| compound | system | theory | remark | apparent activation energy relative to the separated reactants [eV] | surface reaction barrier starting from the adsorbed state [eV] | transition-state destabilization by the inhibitor (positive if raised), inhibited minus uninhibited surface at their respective best sites [eV] |
|---|---|---|---|---|---|---|
| W (110), bare | reaction HfCp(NMe2)3 → Hf(C5H5)(NMe2)2* + NMe2* (HfCp(NMe2)3 = (cyclopentadienyl)tris(dimethylamido)hafnium) at a full inhibitor layer of methanesulfonic acid (bound by MeSO3H → CH3SO3* + ½ H2; 6.1 per nm²), less one molecule per cell,, 1.48 nm² supercell | r2SCAN+rVV10 | not checked against measurements; a lower path may exist; from a constrained structure, not a true saddle; the inhibitors move aside, over an unknown barrier | 5.24 | 6.10 | 8.20 |